Calculated properties

compound; space group; case; functional; remark; result
Al₂MgBaSi; Imm2, #44; neutral vacancy on the Al sublattice (4-fold site), 25-site supercell, all Δμ = 0 relative to the elemental phases; PBEsol; -; ΔEf 1.33 eV
Cd₄Mg₂Se₅Te; P1, #1; P-on-Se substitution (site 5 of 5), on 1 of 20 sublattice sites; r2SCAN; -; energy of substitution 2.59 eV
Ga₂In₃Mg₄(100) surface; C2/m, #12; 9.2 Å thick film; vdW-DF-C09; doubtful; density of states within about 0.2 eV of the Fermi energy 0.486 states/eV per atom
Ni2AgSn; -; (100) film, about 9 Å thick ({0001} on the underlying hexagonal axes), with Ge for the outermost Sn; vdW-DF2; -; work function Φ 4.65 eV
Hg7ZnSe3Te5; Cm; neutral Hg vacancy (site 2 of 7), 48-atom cell, from the pure elements; PBEsol+D3; doubtful: it includes the strain energy of another functional's geometry; ΔEf 2.04 eV
SrIn₂O₄ (strontium indium oxide); P2₁/m, #11; -; HSE06; -; "onset of the high-absorption region (α ≥ 10/μm) 4.829 eV; spectral reflectance at 589 nm 8.936 %; refractive index at 589 nm 1.853; Im(ñ) at 589 nm 0.000; refractive index at 193 nm 2.111; Im(ñ) at 193 nm 0.359"
Tl₃PO₄ (thallium(I) orthophosphate); P6₃, #173; Si-on-P substitution, on 1 of 4 sublattice sites; r2SCAN; -; "unit-cell parameter a 8.491 Å; cell length c 5.015 Å; average of the 4 shortest interatomic distances from the doping site 1.638 Å; relative variation of the volume per atom -2.264 %"
GaRuV(110) surface; I4mm, #107; 10.6 Å thick film; vdW-DF2; -; work function Φ 4.60 eV
NaRbTeBr₆(112̄0) surface; P312, #149; 11.0 Å thick film; HSE06; -; calculated min. direct gap 1.680 eV
Ga₃Pt₃Sc(101̄1) surface; R3̄, #148; 11.0 Å thick film; PBEsol; -; density of states within about 0.2 eV of the Fermi energy 0.393 states/eV per atom
CuAg(110) surface; P4/mmm, #123; 4.1 Å thick film; r2SCAN; doubtful; work function Φ 4.45 eV
Rh₄ZrHfMg₂; P4/mmm, #123; neutral vacancy on the Rh sublattice, 32-site supercell, all Δμ = 0 relative to the elemental phases; r2SCAN; -; ΔEf 2.66 eV